ordered In0.25Al0.75P [P-43m], point defect Mn_{In}, an ordered alloy by hybrid DFT (HSE06) (remark: less sure for a partly filled d or f shell; the host's gap may be too narrow; this method missed its lab check) -> trap level Et − Ev (0/+) 0.16 eV, trap depth Ec − Et (0/+) 2.25 eV, trap level Et − Ev (−/0) 0.47 eV, trap depth Ec − Et (−/0) 1.94 eV
α-quartz GeO2, nearest-neighbor F_{O}–V_{O} pair, in its lowest form at each charge by DFT (r2SCAN) (remark: its two charges lie on unlike sites or axes; not checked against measurements) -> trap level Et − Ev (−/+) 3.20 eV, linear pressure coefficient of ε(+1/-1) − E_VBM -10 meV/GPa, pressure coefficient of the depth of the (+1/-1) charge transition level below the conduction band edge 52 meV/GPa
beta-Ga2O3, nearest-neighbor Ca_{Ga}–Sn_{Ga} pair, in its lowest form at each charge by HSEsol (remark: not checked against measurements) -> trap level Et − Ev (0/+) 0.45 eV, linear pressure coefficient of ε(+1/0) − E_VBM 11 meV/GPa, pressure coefficient of the depth of the (+1/0) charge transition level below the conduction band edge 33 meV/GPa
wurtzite AlN [P63mc], Li on Al's site next to Zn on Al's site, in its lowest form at each charge by hybrid DFT (HSE06) (remark: the spin is unsure; its two charges lie on unlike sites or axes; not checked against measurements) -> trap level Et − Ev (−/0) 0.91 eV, linear pressure coefficient of ε(0/-1) − E_VBM 0 meV/GPa, pressure coefficient of the depth of the (0/-1) charge transition level below the conduction band edge 44 meV/GPa